Simulation summary

* PbHfO3 in R3c, gap: HSE06, wavelength: 589, thickness: 500: r²SCAN with independent particles and HSE06's gap, at 589 nm refractive index at 589 nm, if that lies below the direct gap 2.36, birefringence at 589 nm, if that lies below the direct gap 0.022